DFT results

Calculations on the Co-Au-Cu-Sn compound CoAuCu2Sn4 (P3m1, #156) with GGA-PBE yield a heat of formation of -0.07 eV/atom. Calculations on PdZnPb2O6 (R3) with SevenNet-0 (machine-learned potential) yield a heat of formation of -0.87 eV/atom. Calculations on the zirconium chromium nitride Zr4CrN5 (I4/m, #87) with r²SCAN yield a heat of formation of -1.71 eV/atom. With GGA-PBE, we obtain for the cobalt aluminum silicide Co5AlSi2 (Pbam, #55) a heat of formation of -0.41 eV/atom.